First-principles data

According to PBE+D3(BJ), gallium tantalum selenide (GaTaSe4) in #10 has a lattice constant a of 5.857 Å, a b of 3.531 Å, a lattice parameter c of 6.506 Å, a crystal density of 6.995 g/cc, an average nearest-neighbor distance ⟨dNN⟩ of 2.558 Å and a β (conventional cell) of 91.67 degrees.
Experimentally, LuGaO3 (phase not stated) has a density of 8.8 g/cm³. At the GGA-PBE level, lutetium gallium oxide (LuGaO3) in #194 shows a lattice constant a of 3.458 Å, a lattice parameter c of 11.72 Å, a crystal density of 8.008 g/cc and an average nearest-neighbor distance ⟨dNN⟩ of 2.005 Å.